Al(CH$_{3}$)$_{2}$Cl on Al/Ir-terminated IrAl(110) with 7.8 preadsorbed CH$_{3}$ per nm², simulation cell of 1.02 nm² in the surface plane by rev-vdW-DF2 => adsorbate net charge from Bader charge analysis 0.00 e, work function change upon adsorption, ΔΦ 0.32 eV, maximum harmonic vibrational wavenumber of the adsorbate 3019 cm-1
MoCl$_{5}$ bound to hydroxylated bixbyite-phase Y$_{2}$O$_{3}$(111), areal density of bridging OH 3.1/nm², 0.52 intact molecules per nm² by r2SCAN+rVV10 (remark: at best metastable, as a reacted form is lower in r2SCAN+rVV10; a bond of the surface opens) => Q$_{Bader}$(adsorbate), net -0.64 e, adsorption-induced vacuum level shift 1.28 eV, absolute value of the Hirshfeld magnetic moment on the adsorbate 1.02 μB